DFT results

interstitial H near the Si₃N₄/GaN interfaces on both polar faces (2.3 Å into the GaN from interface 1, the Ga face, (0001), of GaN against Si3N4, bonded to 1 N at charge +1, bonded to 2 Ga at charge -1) was studied in HSE06 (remark: one site in one model), where its total spin moment in charge state -1 equals 0.00 μB, its minimum bond length at the H atom (H–Ga bond), charge state -1 equals 1.698 Å and its net atomic charge on the H atom from IAO population analysis, charge state -1 equals -0.23 e.
Within HSE06, W substituting for Hf near the a-HfO₂/a-SiO₂ interface (0.3 Å into the amorphous HfO2 from interface 2, at a site bonded to 7 O) (remark: one site in one model) is found to have a total spin moment in charge state -3 of 1 μB, a minimum bond length at the W atom (W–O bond), charge state -3 of 2.035 Å, a net atomic charge on the W atom from IAO population analysis, charge state -3 of 1.06 e and a maximum Hirshfeld spin moment on a single atom (W), charge state -3 of 0.80 μB.
Within HSE06, V_O near the a-La₂O₃/a-SiO₂ interface (2.4 Å into the amorphous La2O3 from interface 1, at a site bonded to 3 La) (remark: one site in one model; a broken-symmetry spin state) is found to have a total spin moment in charge state -2 of 0.00 μB, a nearest La–La spacing across the vacancy for q = -2 of 3.81 Å and a maximum Hirshfeld spin moment on a single atom (La), charge state -2 of -0.20 μB.
the O interstitial near the interfaces of a Hf₀.₅Zr₀.₅O₂/SiO₂/Si(001) gate stack (0.6 Å into the Si from interface 1, the upper (001) face of Si against SiO2, bonded to 2 Si at charge 0, bonded to 2 Si at charge -2) was studied in HSE06 (remark: one site in one model; its rebonding leaves an atom further out short of a bond; its depth differs with its charge), where its total spin moment in charge state -1 equals 1 μB, its minimum bond length at the O atom (O–Si bond), charge state -1 equals 1.607 Å, its net atomic charge on the O atom from IAO population analysis, charge state -1 equals -0.93 e and its maximum Hirshfeld spin moment on a single atom (Si), charge state -1 equals 0.50 μB.
an O dangling bond (backed by one Si) with added CH3 near the interface of SiO2 on Si0.75Ge0.25(001) strained to Si (5.4 Å into the amorphous SiO2 from interface 1) was studied in HSE06 (remark: one site in one model), where its total spin moment in charge state 0 equals 0.00 μB.
a V_N–2H complex near the Al₂O₃/Al₀.₂₅Ga₀.₇₅N(0001) interface (1.5 Å into the Al0.25Ga0.75N from interface 1, the Ga face, (0001), of Al0.25Ga0.75N against Al2O3) was studied in HSE06 (remark: one site in one model; the passivant doesn't stay bonded at the defect; the defect moves or rebonds away from this site; its depth differs with its charge), where its total spin moment in charge state +5 equals 0.00 μB.
Within HSE06, interstitial C atom in the vicinity of the a-HfO₂/a-InGaZn₄O₇ interface (1.1 Å into the amorphous InGaZn4O7 from interface 2, bonded to 3 O at charge +4, bonded to 1 In + 2 O at charge 0) (remark: one site in one model; its depth differs with its charge) is found to have a total spin moment in charge state +3 of 1 μB, a minimum bond length at the C atom (C–O bond), charge state +3 of 1.308 Å, a net atomic charge on the C atom from IAO population analysis, charge state +3 of 0.46 e and a maximum Hirshfeld spin moment on a single atom (C), charge state +3 of 0.50 μB.
Within HSE06, a P vacancy with added H near the interface of pseudomorphic In₀.₅Ga₀.₅As on InP(001) (2.3 Å into the InP from interface 1) (remark: one site in one model) is found to have a total spin moment in charge state +1 of 1 μB, a minimum bond length at the H atom (H–In bond), charge state +1 of 1.953 Å, a net atomic charge on the H atom from IAO population analysis, charge state +1 of -0.16 e and a maximum Hirshfeld spin moment on a single atom (In), charge state +1 of 0.39 μB.
interstitial In near the interface of amorphous HfO2 on amorphous In3GaZn2O8 (2.3 Å into the amorphous In3GaZn2O8 from interface 1, bonded to 5 O at charge +3, bonded to 1 In + 4 O at charge +1) was studied in HSE06 (remark: one site in one model), where its total spin moment in charge state +3 equals 0.00 μB, its minimum bond length at the In atom (In–O bond), charge state +3 equals 2.053 Å and its net atomic charge on the In atom from IAO population analysis, charge state +3 equals 1.19 e.
Within HSE06, a Ga vacancy near the SiO₂ interface on both polar faces of Al₀.₂₅Ga₀.₇₅N (3.2 Å into the Al0.25Ga0.75N from interface 1, the metal face, (0001), of Al0.25Ga0.75N against SiO2, at a site bonded to 4 N) (remark: one site in one model) is found to have a total spin moment in charge state -3 of 0.00 μB and a nearest N–N spacing across the vacancy for q = -3 of 3.53 Å.
Ga vacancy near the interface of coherently strained Al₀.₅Ga₀.₅N on GaN(0001) (6.2 Å into the GaN from interface 1, the Ga face, (0001), of GaN against Al0.5Ga0.5N, at a site bonded to 4 N) was studied in HSE06 (remark: one site in one model), where its total spin moment in charge state -1 equals 2 μB, its nearest N–N spacing across the vacancy for q = -1 equals 3.41 Å and its maximum Hirshfeld spin moment on a single atom (N), charge state -1 equals 0.74 μB.
Within HSE06, Zn on In's site with added H near the interface of amorphous HfO2 on amorphous In2O3 (3.1 Å into the amorphous In2O3 from interface 1) (remark: one site in one model) is found to have a total spin moment in charge state +2 of 0.00 μB.
the Hf-for-Si substitution in the near-interface region of SiO₂ on polar-oriented 4H-SiC (2.5 Å into the amorphous SiO2 from interface 2, the C face, (000-1), of 4H-SiC against SiO2, at a site bonded to 1 C + 3 O) was studied in HSE06 (remark: one site in one model; its rebonding leaves an atom further out short of a bond), where its total spin moment in charge state +2 equals 0.00 μB, its minimum bond length at the Hf atom (Hf–O bond), charge state +2 equals 1.903 Å and its net atomic charge on the Hf atom from IAO population analysis, charge state +2 equals 1.70 e.
Within HSE06, an adsorbed nickel atom on a freestanding β-Sb monolayer (remark: such sites, shapes and spins missed their lab check) is found to have a net magnetic moment from spin at q = -1 of 1 μB, a nearest-neighbor distance of the Ni atom (to Sb) in the -1 charge state of 2.53 Å and a Ni Bader charge, charge state -1 of -0.32 e.
Within HSE06, a regular As-As bond near the interface of Al2O3 on As-terminated GaAs(001) (1.5 Å into the GaAs from interface 2, the lower As-terminated (001) face of GaAs against Al2O3, at a site bonded to 1 Al + 1 As + 2 Ga) (remark: one site in one model) is found to have a total spin moment in charge state 0 of 0.00 μB and a shortest distance across the site, As-As (charge state 0) of 2.45 Å.
a Ga dangling bond with N_3 back-bonding and an added F, near the SiO₂-on-GaN(11̄00) interface (0.6 Å into the GaN from interface 1) was studied in HSE06 (remark: one site in one model), where its total spin moment in charge state 0 equals 0.00 μB, its minimum bond length at the F atom (F–Ga bond), charge state 0 equals 1.753 Å and its net atomic charge on the F atom from IAO population analysis, charge state 0 equals -0.53 e.